DFT results

1. tungsten ditelluride, freestanding sheet, +1% biaxial strain in its plane: PET-OMAD-S (machine-learned potential) lowest optical phonon at the zone centre (negative if imaginary) 118.9 cm⁻¹
2. PdPtFeMn (No. 65), -1% biaxial strain in the (001) plane: DFT (PBEsol) longest distance from Mn to its first shell of neighbours 2.744 Å, strain normal to the (001) plane 0.696 %
3. GaInScN3 (No. 107): DFT (PBE) lattice constant a 3.220 Å, lattice constant c 13.38 Å, density 6.501 g/cm³, mean distance to the nearest neighbour 2.134 Å
4. gallium antimonide (No. 119), -2.25% uniaxial strain along [110], other dimensions held: RPBE lowest optical phonon at the zone centre (negative if imaginary) 55.98 cm⁻¹
5. MoW3S7Te, freestanding sheet, +2.4% biaxial strain in its plane: DFT (PBE) mean electron effective mass 0.34 m_e
6. α-aluminum: PBE+rVV10L density of states within about 0.2 eV of the Fermi level 0.382 states/eV per atom, mean Fermi velocity 14.81 10⁵ m/s
7. strontium zirconate (No. 127): DFT (PBEsol) lowest optical phonon at the zone centre (negative if imaginary) 21.32 cm⁻¹, mean electronic relative permittivity 4.681, long-wavelength refractive index (mean over directions) 2.163, birefringence (extraordinary less ordinary index) 0.017
8. α-zirconium monosilicide (No. 62): r2SCAN meta-GGA density of states within about 0.2 eV of the Fermi level 0.240 states/eV per atom
9. GeBi2Se2Te2, freestanding sheet: r2SCAN+rVV10 (remark: doubtful) electron affinity 5.7 eV
10. In8TeSSe6 (R3m), -1% biaxial strain in the (0001) plane: PBEsol+D3(BJ) hole mass (harmonic mean over directions) 0.148 m_e
11. L12 Ni3Cu, at 4 GPa: LDA (VWN) (remark: doubtful) density of states within about 0.2 eV of the Fermi level 1.296 states/eV per atom, spin polarisation near the Fermi level -41.57 %
12. GeSi11 (No. 8): GFN1-xTB (tight binding) hole mass (harmonic mean over directions) 0.284 m_e, shear modulus (Hill average) 45.67 GPa, Young's modulus (Hill average) 115.8 GPa, Poisson's ratio (Hill average) 0.268, Vickers hardness (empirical estimate) 6.896 GPa